Computed values

binary-encounter-Bethe (BEB) theory on Hartree-Fock orbitals with an ωB97M-V threshold predicts that gaseous Si(NMe2)(OEt) (name: (dimethylamido)(ethoxo)silicon) (remark: this method missed its lab check) has a maximum total electron ionization cross section σ_max of 17.5 Å².

binary-encounter-Bethe (BEB) theory on G0W0 levels//ωB97X-D3(BJ) predicts that gaseous SiCl2Br2 (name: dibromodichlorosilane) (remark: this method missed its lab check) has a maximum total electron ionization cross section σ_max of 17.4 Å².

binary-encounter-Bethe (BEB) theory on Hartree-Fock orbitals with an ωB97M-V threshold predicts that gaseous CHFClI (name: chlorofluoroiodomethane) (remark: this method missed its lab check) has a maximum total electron ionization cross section σ_max of 10.6 Å².

binary-encounter-Bethe (BEB) theory on G0W0 levels//ωB97X-D3(BJ) predicts that gaseous tBuOH (name: tert-butanol) (remark: this method missed its lab check) has a maximum total electron ionization cross section σ_max of 13.5 Å².